When a free-standing (011) film of 4 cation layers cut from polar orthorhombic (Pca21) Hf0.5Zr0.5O2 (polar axis c, Hf and Zr in alternate planes, with 1 × (F⁻ added on the positive face and O replaced by F on the negative face) per 37 Å² cell) is calculated with r2SCAN+rVV10 (remark: not checked against measurements; the k-mesh can miss a band edge), the depth of the bulk conduction band minimum below the vacuum level of the positive polar face is 3.98 eV and the bulk-referenced electron affinity (negative polarization face) is 2.11 eV. We ran r2SCAN+rVV10 on a free-standing (100) film of 8 cation layers cut from polar orthorhombic (Pca21) HfO2 (polar axis c, bare) (remark: not checked against measurements; the k-mesh can miss a band edge) and found that its mean electron affinity χ of the two faces, referenced to the bulk conduction band minimum is 3.05 eV. We ran HSE06 on r2SCAN+rVV10 geometries on an M-phase (P21/c) ZrO2 (-101) film with 8 layers of metal ions and vacuum on both sides (NH-for-O exchange at a coverage of 3 per 35 Å² on each surface) (remark: not checked against measurements; sensitive to the arrangement of H; the k-mesh can miss a band edge) and found that its mean electron affinity χ of the two faces, referenced to the bulk conduction band minimum is 0.89 eV. We ran r2SCAN+rVV10 on a free-standing (01-11) film of 6 cation layers cut from hexagonal (P-3m1) La2O3 (indexed on a 3.9 × 3.9 × 6.1 Å cell, 2×1 cell, with 1 NH3 taken up on each face per 55 Å² cell) (remark: not checked against measurements; sensitive to the arrangement of H; the k-mesh can miss a band edge) and found that its mean electron affinity χ of the two faces, referenced to the bulk conduction band minimum is 0.92 eV. When a free-standing brookite TiO2 nanosheet with (001) faces and 6 cation layers (indexed in a 9.2 × 5.4 × 5.1 Å basis, double-sided HF adsorption, 2 per side per 50 Å² cell) is calculated with one-shot HSE06 on r2SCAN+rVV10 orbitals and geometries (remark: not checked against measurements; sensitive to the arrangement of H; one-shot gaps come out too wide in this compound; the k-mesh can miss a band edge), the mean electron affinity χ of the two faces, referenced to the bulk conduction band minimum is 4.45 eV. We ran one-shot HSE06 on r2SCAN+rVV10 orbitals and geometries on an isolated slab of 5 cation layers cleaved from bulk α-Al2O3 (corundum, R-3c) along the (0001) plane (orientation given in the axes of a 4.8 × 4.8 × 13.0 Å cell, both faces clean) (remark: not checked against measurements; the k-mesh can miss a band edge) and found that its mean electron affinity χ of the two faces, referenced to the bulk conduction band minimum is -0.52 eV.